{"formula": "Y2SeSF2", "sg": "P2/c", "case": "2 + 2 superlattice", "xc": "HSE", "mean Se–neighbor distance (7 nearest neighbors) [Å]": 2.987, "mean S–neighbor distance (7 nearest neighbors) [Å]": 2.948}
{"formula": "YSeF", "sg": "C2/m", "xc": "HSE", "mean Se–neighbor distance (7 nearest neighbors) [Å]": 3.021}